Calculated properties

DFT (r2SCAN) run on amorphous In-Zn oxide (In:Zn = 1:3), In atom (with a share of the trapped electrons; neighbours O at 2.12, 2.15, 2.17 and 2.33 Å; nearest metal In at 2.86 Å; 2.04 Å from the defect) at an O vacancy (charge 0; the missing O was bonded to 3 In and 1 Zn; nearest metals In at 1.8 Å, In at 2.0 Å, Zn at 2.5 Å, In at 2.7 Å and In at 3.5 Å) (remark: a learned potential made the glass; it may ionize in a larger cell) finished: number of s electrons gained within the atom's sphere on introducing the defect = 0.06
DFT (r2SCAN) run on In-Ga-O in the amorphous phase (In:Ga at. ratio 1:1), Ga atom (with a share of the trapped electrons; neighbours O at 1.90, 1.90 and 1.97 Å; nearest metal In at 2.71 Å; 1.44 Å from the defect) at an O vacancy with one H 2.1 Å away (charge -1; as H on metal; the missing O was bonded to 1 In and 2 Ga; the metals nearest to the vacant site are Ga at 1.4 Å, In at 1.7 Å, Ga at 2.5 Å, Ga at 3.4 Å and Ga at 3.4 Å) (remark: a learned potential made the glass; the structure isn't a minimum in HSE06; metals trap two of the electrons, and in HSE06 such forms are almost never as stable as charge +1) finished: number of s electrons gained within the atom's sphere on introducing the defect = 0.10